We ran r²SCAN+rVV10 on 1T-TiSe2 in P-3m1 (at 4 GPa, started as P-3c1) (remark: doubtful: it includes the strain energy of another functional's geometry) and found that its enthalpy with the R-3m phase taken as zero is -77.70 meV/atom.